Simulation summary

1. ZnPb2S2Se (space group No. 36), -1.5% (001) biaxial strain: WC hole effective mass m_h* harmonically averaged over directions 0.700 m_e
2. Cd3Mg2Se3TeS (space group Cm): BEEF-vdW hole effective mass m_h* harmonically averaged over directions 0.529 m_e
3. ilmenite-type zinc metatitanate (space group No. 148), (0001) biaxial strain, ε_∥ = +3%, ε_⊥ = 0: DFT-PBEsol (remark: doubtful) hole effective mass m_h* harmonically averaged over directions 1.552 m_e
4. C10H6Se2 (space group No. 2): DFT (LDA) hole effective mass m_h* harmonically averaged over directions 2.432 m_e